Computed values

Calculations on ruthenium substituting for rhodium (Ru_Rh) (next to 4 Ir and 8 Rh) in IrRh6Zn (P4/mmm, #123) (1 in 24) with r²SCAN yield a lattice parameter along the a axis of 3.801 Å, a cell length c of 7.613 Å, an avg. dopant–NN distance (12 neighbors) of 2.668 Å and a relative change in volume per atom of 0.000 %.

Calculations on Ga2Al5As4Sb3 (R3m, #160) with r²SCAN yield a lattice parameter along the a axis of 4.165 Å and a cell length c of 71.39 Å.

Calculations on HfMoSb4 (Cm) with r²SCAN yield a lattice parameter along the a axis of 10.31 Å, a lattice constant b of 3.669 Å and a cell length c of 8.438 Å.

With r²SCAN, we obtain for iron substituting for gallium (Fe_Ga) in alpha-Ga2O3 (R-3c, #167) (1 in 16) a lattice parameter along the a axis of 4.990 Å, a cell length c of 13.46 Å, an avg. dopant–NN distance (6 neighbors) of 2.030 Å and a relative change in volume per atom of 0.382 %.

With r²SCAN, we obtain for Sc substituting for Hf in HfGe2 (P3212) (1 in 9) a lattice parameter along the a axis of 5.108 Å, a cell length c of 7.029 Å, an avg. dopant–NN distance (10 neighbors) of 2.895 Å and a relative change in volume per atom of 0.428 %.

Calculations on sodium substituting for tantalum (Na_Ta) in M-type GdTaO4 (1 in 4) with GGA-PBEsol yield a lattice parameter along the a axis of 7.309 Å, a lattice constant b of 11.04 Å, a cell length c of 5.250 Å, an avg. dopant–NN distance (4 neighbors) of 2.359 Å and a relative change in volume per atom of 1.289 %.

Calculations on ZrNbTe4 (P-3m1, #164) with r2SCAN+D3(BJ) yield a lattice parameter along the a axis of 3.820 Å and a cell length c of 13.57 Å.

Calculations on Y3Ag2In (P4/mmm, #123) with r²SCAN yield a lattice parameter along the a axis of 3.658 Å, a cell length c of 11.12 Å, a density of 6.668 g cm⁻³, a mean nearest-neighbour (NN) spacing of 3.156 Å and a minimum interatomic distance of 3.130 Å.